Simulation summary

ωB97X-D3(BJ) predicts that the gas-phase protolysis CuI + HN(CH3)2 → Cu(N(CH3)2) + HI has a Cu-N bond length in the first product (bond formed by the reaction) of 1.83 Å, a Mayer bond order of the new Cu-N bond in the first product of 0.94, a Hirshfeld stockholder charge on the first product's copper atom of 0.36 e, a newly formed H–I bond distance in product 2 of 1.61 Å and a Mayer bond order of the new H-I bond in the second product of 0.99.

ωB97X-D3(BJ) predicts that the transition state of the gas-phase protolysis Cu(iPr-amd) + (CH3)3CNH2 → Cu((CH3)3CNH) + HiPr-amd (singlet path; HiPr-amd: N,N'-diisopropylacetamidine, iPr-amd: N,N'-diisopropylacetamidinate) has a bond-breaking Cu···N distance of 1.92 Å, a Cu-N Mayer bond order (breaking bond) of 0.57, a bond-breaking H···N distance of 1.36 Å, a H-N Mayer bond order (breaking bond) of 0.52, a distance between the Cu and N atoms of the bond being made of 1.93 Å and a Cu–N Mayer bond order (forming bond) of 0.62.